{"compound": "W2SeTe3", "space_group": "P3m1", "system": "-2.4% biaxial strain in the (0001) plane, other dimensions held", "method": "DFT (LDA)", "calculated electronic band gap [eV]": 0.56}
{"compound": "RhCuAl4", "space_group": "P4/mmm", "system": "at 3 GPa", "method": "DFT (LDA)", "calculated electronic band gap [eV]": 0.00}